First-principles data

Crystal & Space group & Method & Remark & E_mix (ref. NaH and RbH, both P63/mmc) [meV per atom] \\
\hline
RbNaH2 & Amm2 & r2SCAN+D4 & doubtful: the cell and its end members may not have kept one structure & 58.66 \\
RbNa5H6 & P-62m & DFT (PBEsol) & doubtful: the cell and its end members may not have kept one structure & 35.3 \\